monoclinic ZrO2 (P21/c), F on O's site next to Sr on Zr's site, charge 0, spin 1/2, on the O site with 3 Zr at a mean 2.09 Å, about C1 symmetry, nucleus: Zr with 7 O at 2.03 to 2.44 Å, 2.05 Å from the atom with the most spin by r2SCAN on HSE06 geometries (remark: this charge is never the stable one; the isotropic part is numerically unsure by about 3 MHz; the isotropic part lacks core polarization; in a test radical the isotropic part was over 25% off the all-electron value) → isotropic hyperfine parameter a for zirconium-91 12.6 MHz